Calculated properties

formula	symmetry	system	theory	remark	result
RuCl4* → RuCl3* + Cl* on a RuSi(110) slab (CsCl type, Ru/Si-terminated) with a preadsorbed I coverage of 4.1 nm⁻²	-	0.97 nm² cell	RPBE//rev-vdW-DF2	the layer rearranges into a higher form than its reference, and a lower one may exist; an adsorbed state may be short-lived; the saddle has no imaginary mode on a rigid slab	activation energy from the adsorbed reactant 0.65 eV
hydroxylated α-cristobalite SiO2(101) (single silanols, 4.9 OH/nm²)	-	C atom (in C8H17N2Ni; bonded to H, N and 2 C; C-N 1.46 Å, C-C 1.52 to 1.53 Å) of the adsorbed product of the step O-H* + Ni(iPr-amd)2 → O-Ni(iPr-amd)* + HiPr-amd (iPr-amd = N,N'-diisopropylacetamidinato), coverage 0.61 per nm²	PBEsol ΔSCF on r²SCAN+rVV10 geometries	its lab check passed, but had no case like this; the product may have lower forms	C 1s core-level binding energy (CLBE, from the surface's pre-adsorption vacuum level, aligned to one measured peak) 291.86 eV
reduced-density amorphous InGaZnO4 (ρ = 5.53 g cm⁻³)	-	O atom (neighbours Zn at 1.95 Å (which has 4 O), In at 2.17 Å (3 O), In at 2.19 Å (5 O), In at 2.25 Å (5 O); 2.82 Å from the defect) at an O vacancy holding one H (charge 0; as H on metal; the missing O was bonded to 4 In; nearest metals In at 2.2 Å, In at 2.3 Å, In at 2.6 Å, In at 2.7 Å and Ga at 3.6 Å)	DFT-r2SCAN	a learned potential made the glass; this form is never the stable one in HSE06	atomic s spin population ρs in the PAW sphere 0.010 electrons; p spin population ρp inside the atom's PAW sphere 0.092 electrons
wurtzite AlN	P63mc	Sc on Al's site next to a vacancy of N, in its lowest form at each charge	DFT-r2SCAN	not checked against measurements	(+1/0) level relative to the valence band maximum 3.04 eV; d(ET − EV)/dp, +1/0 level 0 meV/GPa; shift per unit pressure of the (+1/0) trap depth measured from the conduction band edge, EC − ET 42 meV/GPa
Zn_2 cluster adsorbed on Ir(111)	-	lowest flat-lying form	r²SCAN+rVV10	-	minimum Zn-Zn interatomic distance in the cluster 2.71 Å; nearest-neighbour distance to surface Ir 2.52 Å; total Bader charge of the cluster 0.79 e; net spin magnetisation of the cluster by Hirshfeld partitioning 0.0 μB; cluster/support interaction energy with the isolated cluster kept at its adsorbed geometry (positive for attraction) 4.13 eV
gaseous WH2Cl	-	name: chlorodihydridotungsten	binary-encounter-Bethe (BEB) theory on G0W0 levels//ωB97X-D3(BJ)	not checked against measurements	electron-impact ionisation rate coefficient for Maxwellian electrons at kT = 2 eV 4.6e-16 m³/s; electron-impact ionisation rate coefficient for Maxwellian electrons at kT = 3 eV 3.3e-15 m³/s; electron-impact ionisation rate coefficient for Maxwellian electrons at kT = 5 eV 1.9e-14 m³/s; electron-impact ionisation rate coefficient for Maxwellian electrons at kT = 10 eV 8.7e-14 m³/s
aluminum (111) (clean starting surface, added oxygen coverage 1.2 nm⁻²)	-	recoil ejection of Al from the surface, kick along the outward normal to the Al atom, which has 9 Al-Al and 1 Al-O bonds to the surface and lies 0.76 Å below the highest atom, 0.83 nm² cell at 0 K	r²SCAN molecular dynamics	this method missed its lab check on differences between elements' cohesive energies	threshold recoil energy 5.09 eV; recoil-threshold to frozen-atom-removal energy ratio 1.03
zincblende InP	F-43m, no. 216	O–S complex (O_P–S_P), charge +1, spin 1/2, about Cs symmetry, nucleus: In with 1 O at 2.31 Å and 3 P at 2.56 to 2.58 Å, 3.73 Å from the atom with the most spin	PBEsol on HSE06 geometries	this charge is never the stable one	integrated spin magnetization in the atom's Voronoi volume 0.052 electrons
monoclinic ZrO2	-	Zr-site Pb (Pb_Zr), charge +1, spin 1/2, about C1 symmetry, nucleus: O with 2 Zr at 2.07 to 2.18 Å and 1 Pb at 2.11 Å, 3.03 Å from the atom with the most spin	PBEsol on HSE06 geometries	-	isotropic hyperfine parameter a for ¹⁷O -1.09 MHz; ¹⁷O anisotropic hfi parameter (A∥ − a)/2 -4.28 MHz; CQ(¹⁷O) -4.78 MHz; integrated spin magnetization in the atom's Voronoi volume 0.024 electrons
isolated slab of 10 cation layers cleaved from bulk α-Ga2O3 (corundum, R-3c) along the (10-10) plane	-	indexed on a 5.0 × 5.0 × 13.4 Å cell, with 3 H2O taken up on each face per 67 Å² cell	r²SCAN+rVV10	not checked against measurements	surface excess stress parallel to the cell edge of length 4.99 Å (positive values indicate tension) 0.59 N/m; in-plane surface stress normal to the 4.99 Å lattice vector (positive = tensile) 0.82 N/m; magnitude of the surface shear stress along the 4.99 Å cell edge 0.38 N/m
O-precovered Ru(0001) (0.25 ML, hcp sites, 2×2)	-	C atom (bonded to 3 H and Hf) of intact adsorbed Hf(MeCp)2Me(OMe), coverage 0.57 per nm²	r²SCAN ΔSCF on r²SCAN+rVV10 geometries	not checked against measurements; at best metastable, as a reacted form is lower	core-level C 1s binding-energy shift (relative to C bonded to 3 H and Hf in gaseous Hf(MeCp)2Me(OMe), after adding the adsorbate-free surface's work function) -0.40 eV; initial-state part of the C 1s shift (relative to C bonded to 3 H and Hf in gaseous Hf(MeCp)2Me(OMe), after adding the adsorbate-free surface's work function) 2.00 eV; final-state (screening) part of the C 1s shift (relative to C bonded to 3 H and Hf in gaseous Hf(MeCp)2Me(OMe), after adding the adsorbate-free surface's work function) -2.40 eV
Cu replacing Al at the coincidence interface of RhAl(110) with O-terminated α-quartz SiO2(0001)	-	one solute atom per 1.25 nm², matched at 10:6 surface cells, rotated by 0°, SiO2 strained by 0.9% and -1.1%	DFT-r2SCAN	not checked against measurements; an idealized interface, with no sites tried inside the SiO2; the partner has distorted; the conductor would break within itself first; the fracture surfaces are metastable; the bare oxygen-rich face may have a lower form	free surface segregation energy, bulk RhAl substitutional site → RhAl fracture surface (negative when surface-bound) -0.42 eV
non-crystalline In–Ga–Zn oxide with [In]:[Ga]:[Zn] = 2:1:1	-	O atom (bonded to 1 In, 1 Ga and 1 Zn; 3.74 Å from the defect) at an O vacancy holding one H (charge -1; as H on metal; the missing O was bonded to 1 In, 1 Ga and 1 Zn; nearest metals Ga at 1.5 Å, In at 1.8 Å, Zn at 2.1 Å, In at 3.6 Å and In at 3.6 Å)	HSE06 on r²SCAN geometries	such values missed their lab check; a learned potential made the glass; it may ionize in a larger cell; metals trap two of the electrons, and in HSE06 such forms are almost never as stable as charge +1	¹⁷O C_Q 4.46 MHz
amorphous In-Zn oxide (In:Zn = 5:1)	-	In atom (with a share of the trapped electrons; neighbours O at 2.06, 2.13, 2.16 and 2.21 Å; nearest metal In at 3.02 Å; 2.19 Å from the defect) at an O vacancy (charge 0; the missing O was bonded to 3 In; nearest metals In at 1.8 Å, In at 1.9 Å, In at 2.2 Å, Zn at 3.4 Å and Zn at 3.5 Å)	HSE06 on r²SCAN geometries	such values missed their lab check, which had only other elements; a learned potential made the glass; it may ionize in a larger cell; includes a lasting rearrangement of the glass	¹¹⁵In NMR quadrupolar coupling parameter C_Q 338 MHz; EFG tensor asymmetry 0.47
amorphous gallium-zinc oxide (1:5 Ga:Zn)	-	O vacancy holding one H (charge 0; as H on metal; the missing O was bonded to 4 Zn; nearest metals Zn at 1.8 Å, Zn at 1.8 Å, Zn at 2.2 Å, Zn at 2.7 Å and Zn at 3.3 Å)	DFT-HSE06	not checked against measurements; a learned potential made the glass; it may ionize in a larger cell	Eq − ½(E_(q−1) + E_(q+1)) (> 0: charge state q never stable) 1.24 eV
non-crystalline ZrSiO4	-	reaction Si-O + H2 → Si-H + H-O of one molecule with one Si-O bond, at one 1.67 Å bond picked for a low product, with the attacked Si bonded to 4 O, and the leaving O to 1 Si and 2 Zr at angles of 98° and 105° to the bond	r²SCAN+rVV10	barely checked against measurements; a learned potential made the glass; probably about 0.2 eV too low, to judge by coupled cluster on molecules; the search is unsure in glasses with a metal	transition state energy ETS (referenced to the free gas and pristine glass) 1.72 eV; ETS − E(lowest state of the molecule beside the bond) 1.81 eV
pristine MgO(100)	-	F atom (bonded to Cl) of intact adsorbed ClF3, coverage 0.71 per nm²	r²SCAN+rVV10	at best metastable, as a reacted form is lower	F–Cl bond length 1.76 Å; height along the surface normal, measured from the adsorbate-free slab's topmost heavy atom 3.9 Å
reaction AlI3* → AlI2* + I* on Al-terminated θ-CuAl2(001) precovered with 15.7 Al per nm²	-	1.46 nm² cell	harmonic transition-state theory on optB88-vdW//rev-vdW-DF2	the same calculation in rev-vdW-DF2 missed its lab check on clean surfaces' barriers; an adsorbed state may be short-lived; may be too fast, as any rise to the separated fragments isn't counted	log10(kf/s⁻¹) at 200 °C 11.2; log10(kf/s⁻¹) at 300 °C 11.4; log10(kf/s⁻¹) at 400 °C 11.6
rearranged form of amorphous Al2O3 with OH	-	recoil ejection of H2O from the surface, kick along the outward normal to the group H2O as a whole, which has 1 O-Al bond to the surface and whose O lies 1.98 Å below the highest atom, 1.11 nm² cell at 0 K, one trajectory after a recoil of 1.923 eV	r²SCAN molecular dynamics	may be off, as the trajectory didn't conserve energy well; a learned potential made the glass	height gain of the H2O after 206.8 fs 3.52 Å
cubic diamond (C)	-	substitutional Mo atom (Mo_C), charge +1, spin 1/2, about C2v symmetry, nucleus: C with 4 C at 1.50 to 1.56 Å, 2.63 Å from the atom with the most spin, mean of 4 alike	PBEsol on HSE06 geometries	-	carbon-13 contact hyperfine coupling 28.1 MHz; ¹³C anisotropic hyperfine parameter b (A∥ = a + 2b) 2.24 MHz; integrated spin magnetization in the atom's Voronoi volume 0.017 electrons
aqueous conversion of [Cr(SO4)2(H2O)4]⁻ (octahedral, quartet, ligand bound by 2 sulfuryl O) to [Cr(SO4)2(H2O)3]⁻ (octahedral, quartet, ligand bound by 3 sulfuryl O)	-	balanced by liquid water; ligand, in any protonation state: sulfate	LC-ωPBE-D3(BJ)/SMD//B3LYP-D4 with no outer waters	not checked against measurements	change in standard Gibbs free energy at 25 °C 8.2 kJ mol⁻¹
zinc blende ZnO with Mn on 33.3% of the cation sites	-	stress-free, one quasi-random Zn32Mn16O48 cell	r²SCAN+rVV10	an electronic state is unsure	Zn effective coordination number 4.0; d_mean(Zn), bond length 1.971 Å; Mn effective coordination number 4.0; d_mean(Mn), bond length 2.036 Å; O effective coordination number 4.0; d_mean(O), bond length 1.990 Å
beta-Si3N4	P63/m	Al on Si's site next to C on Si's site, in its lowest form at each charge	DD-r²SCAN	the supercell may bias an open shell's anisotropy; not checked against measurements	algebraically smallest eigenvalue of Pij, the elastic dipole tensor, in the 0 charge state (positive if the crystal expands) -12.0 eV; middle principal value of the elastic dipole tensor Pij at q = 0 (positive = expands the crystal) -2.9 eV; largest principal value of the elastic dipole tensor in charge state 0 (positive for lattice expansion) 12.9 eV
amorphous indium-gallium oxide (1:1 In:Ga)	-	O atom (of a hydroxyl; neighbours Ga at 1.95 Å (which has 5 O), In at 2.16 Å (5 O); H at 0.975 Å; 0.98 Å from the defect) at interstitial H (charge +1; as a hydroxyl; nearest metals Ga at 2.4 Å, Ga at 2.4 Å, In at 2.8 Å, In at 2.9 Å and Ga at 3.0 Å)	r²SCAN ΔSCF	a learned potential made the glass; includes a lasting rearrangement of the glass; without the cell's charged background, about 0.2 eV higher per unit of positive charge	O 1s XPS binding energy shift vs. the mean over O atoms in the defect-free film 1.18 eV